First-principles data

## Ag$_2$MgGeO$_4$ (I$\bar{4}$), interstitial cobalt
the study of a defect (r²SCAN, against HSE06's band edges) results
defect's formation energy in mid-gap, under the growth that favours it: 3.77 eV
interstitial's formation energy in mid-gap, from its element: 0.52 eV